With TM, we obtain for AlNbO4 (Pnc2) a volume of 10.1 Å³/atom.
Calculations on WZr₂S₃Se₃ (#156) with rVV10 yield a volume of 22.9 Å³/atom.
Calculations on MgAs₂O₆ (#162) with vdW-DF-C09 yield a volume of 10.4 Å³/atom.
Calculations on LiTaIrAl (F-43m) with vdW-DF-cx yield a volume of 14.4 Å³/atom.
With PBEsol, we obtain for YBC (P-6m2) a volume of 10.4 Å³/atom.
With PBEsol, we obtain for GaAlSb2 (Pmm2) a volume of 28.9 Å³/atom.
Calculations on Cu₂MnI₄ (#121) with PBEsol yield a volume of 30.2 Å³/atom.
Calculations on Nb2V3Al (R-3m) with r2SCAN yield a volume of 15.2 Å³/atom.
Calculations on Cd₂Hg₄TeS₃Se₂ (#1) with PET-OMAD-S (machine-learned potential) yield a volume of 27.7 Å³/atom.
With PBEsol, we obtain for Rb₂CuAuC₄ (#47) (at 1 GPa) a volume of 23.8 Å³/atom.
Calculations on HgZnSTe (#160) with LDA yield a volume of 25.3 Å³/atom.
With HSE06, we obtain for Au₂Ag₈InSb (#12) a volume of 18.6 Å³/atom.